Computed values

Compound, Case, Method, Remark, Result
hydroxyl-terminated α-Al2O3(0001) at a bridging OH coverage of 15.3 nm⁻², "C atom (in C4H10AlO; bonded to 3 H and C; one of 2 alike) of the adsorbed product of the step O-H* + AlMe2(OiPr) → O-AlMe(OiPr)* + CH4, coverage 0.73 per nm²", HSE06 ΔSCF on r2SCAN+rVV10 geometries, "its lab check passed, but had no case like this; the product may have lower forms", "core-level C 1s binding energy (from the vacuum level of the adsorbate-free surface, calibrated to one measured line) 288.99 eV"
amorphous Si3N4 slab terminated by NH2 (4.3 nm⁻²) and NH (4.3 nm⁻²), "C atom (in C9H10O2Ru; bonded to O and Ru) of reacted RuCpEt(CO)2 (inserted into a surface Si-N bond), coverage 0.86 per nm²", PBEsol ΔSCF on r2SCAN+rVV10 geometries, "its lab check passed, but had no case like this; one small patch, and a learned potential made the glass; the surface is metastable, as it has a lower form; other products may be lower", "core-level C 1s binding energy (from the vacuum level of the adsorbate-free surface, calibrated to one measured line) 290.05 eV"
clean (-111) face of ZrO2 in the monoclinic phase, "C atom (bonded to O and 2 C) of intact adsorbed acetylacetone (enol), coverage 0.75 per nm²", r2SCAN ΔSCF on r2SCAN+rVV10 geometries, "its lab check passed, but had no case like this; at best metastable, as a reacted form is lower", "core-level C 1s binding energy (from the vacuum level of the adsorbate-free surface, calibrated to one measured line) 291.10 eV"
"CoSi2(111) (bare, Si-Co-Si termination)", "C atom (in CO; bonded to O, and to Co of the surface) of reacted W(CO)6 (split into C5O5W (on Co and Si) and CO (on Co)), coverage 0.91 per nm²", r2SCAN ΔSCF on r2SCAN+rVV10 geometries, "its lab check passed, but had no case like this; other products may be lower", "core-level C 1s binding energy (from the Fermi level, calibrated to one measured line) 285.99 eV"
clean (-111) face of HfO2 in the monoclinic phase, "C atom (bonded to 3 H and Al, and to Hf of the surface) of intact adsorbed AlMe2Cl, coverage 0.76 per nm²", PBEsol ΔSCF on r2SCAN+rVV10 geometries, "its lab check passed, but had no case like this", "core-level C 1s binding energy (from the vacuum level of the adsorbate-free surface, calibrated to one measured line) 288.86 eV"
Ru(0001) (clean surface), "C atom (bonded to 3 H and N; C-N 1.44 Å; one of 4 alike) of intact adsorbed Sn(NMe2)4, coverage 0.99 per nm²", PBEsol ΔSCF on r2SCAN+rVV10 geometries, "its lab check passed, but had no case like this; partly dissociated, with a bond stretched by over 18%; at best metastable, as a reacted form is lower", "core-level C 1s binding energy (from the Fermi level, calibrated to one measured line) 284.71 eV"
"Si(100)-(2×1):H,OH with one of each on every dimer and all OH along the same edge of the row", "C atom (in C8H25N4Zr; bonded to 3 H and N; one of 8 alike) of reacted Zr(NMe2)4 (turned into C8H25N4Zr (with H from the slab, on O)), coverage 0.85 per nm²", PBEsol ΔSCF on r2SCAN+rVV10 geometries, "its lab check passed, but had no case like this; other products may be lower", "core-level C 1s binding energy (from the vacuum level of the adsorbate-free surface, calibrated to one measured line) 290.08 eV"
a-SiO2 (4.1 OH/nm²), "C atom (in C4H11O2Si; bonded to 3 H and O) of the adsorbed product of the step O-Si(nPr)(OMe)2* + H2O → O-Si(nPr)(OH)(OMe)* + MeOH (earlier: Si(nPr)(OMe)3 binds at O-H and loses OMe as MeOH), coverage 0.69 per nm²", r2SCAN ΔSCF on r2SCAN+rVV10 geometries, "its lab check passed, but had no case like this; one small patch, and a learned potential made the glass; the surface is metastable, as it has a lower form; the product may have lower forms", "core-level C 1s binding energy (from the vacuum level of the adsorbate-free surface, calibrated to one measured line) 292.07 eV"
Rh(111) (clean surface), "C atom (bonded to H, C and S, and to Rh of the surface; one of 2 alike) of intact adsorbed thiophene, coverage 1.01 per nm²", PBEsol ΔSCF on r2SCAN+rVV10 geometries, "its lab check passed, but had no case like this; at best metastable, as a reacted form is lower", "core-level C 1s binding energy (from the Fermi level, calibrated to one measured line) 284.71 eV"
bare RuAl(110), "C atom (in C4H4S; bonded to H, C and S, and to Al and Ru of the surface) of reacted thiophene (rearranged), coverage 1.00 per nm²", RPBE ΔSCF on r2SCAN+rVV10 geometries, "its lab check passed, but had no case like this; other products may be lower", "core-level C 1s binding energy (from the Fermi level, calibrated to one measured line) 284.44 eV"
Ir(111) surface with a 1/4 ML (2×2) oxygen overlayer in fcc hollow sites, "C atom (bonded to H and 2 C; C-C 1.36 to 1.47 Å; one of 2 alike) of intact adsorbed MgCp2, coverage 0.98 per nm²", PBEsol ΔSCF on r2SCAN+rVV10 geometries, "its lab check passed, but had no case like this; partly dissociated, with a bond stretched by over 18%", "core-level C 1s binding energy (from the Fermi level, calibrated to one measured line) 283.54 eV"
gaseous triethoxoantimony (Sb(OEt)3), "C atom (bonded to 2 H, O and C; one of 3 alike), isolated molecule", PBEsol ΔSCF on r2SCAN+rVV10 geometries, "its lab check passed, but lacked some of these elements", "core-level C 1s binding energy (from the vacuum level, calibrated to one measured line) 291.79 eV; core-level C 1s binding-energy shift (relative to C bonded to 4 H in gaseous CH4) 0.95 eV"
W(110) (clean surface), "C atom (bonded to H and 2 C, and to 2 W of the surface) of intact adsorbed hexafluoroacetylacetone (enol), coverage 0.88 per nm²", PBEsol ΔSCF on r2SCAN+rVV10 geometries, "its lab check passed, but had no case like this", "core-level C 1s binding energy (from the Fermi level, calibrated to one measured line) 284.64 eV"
gaseous pentamethoxotantalum (Ta(OMe)5), "C atom (bonded to 3 H and O; one of 5 alike), isolated molecule", PBEsol ΔSCF on r2SCAN+rVV10 geometries, "its lab check passed, but lacked some of these elements", "core-level C 1s binding energy (from the vacuum level, calibrated to one measured line) 291.76 eV; core-level C 1s binding-energy shift (relative to C bonded to 4 H in gaseous CH4) 0.92 eV"
(110) surface of molybdenum with a 2×1 superstructure of oxygen in threefold hollows at half-monolayer coverage, "C atom (in C11H13Hf; bonded to H, 2 C and Hf; one of 10 alike) of reacted HfCp2Me2 (split into C11H13Hf (on O) and CH3 (on Mo)), coverage 0.89 per nm²", PBEsol ΔSCF on r2SCAN+rVV10 geometries, "its lab check passed, but had no case like this; other products may be lower", "core-level C 1s binding energy (from the Fermi level, calibrated to one measured line) 284.62 eV"
Si0.5Ge0.5(100)-(2×1) with the dangling bond of every dimer atom saturated by one H, "C atom (in C2H5; bonded to 3 H and C) of reacted C2H4 (turned into C2H5 (with H from the slab, on Si)), coverage 0.82 per nm²", r2SCAN ΔSCF on r2SCAN+rVV10 geometries, one random arrangement of the alloy; other products may be lower, "core-level C 1s binding energy (from the vacuum level of the adsorbate-free surface, calibrated to one measured line) 289.41 eV"